DFT results

When ordered In₀.₅Ga₀.₅Bi (P4̄m2) is calculated with PBEsol, the cell volume per atom is 27.5 A^3/atom. We ran r2SCAN on the scandium hafnium nitride ScHfN₂ (R3̄m) and found that its cell volume per atom is 11.4 A^3/atom.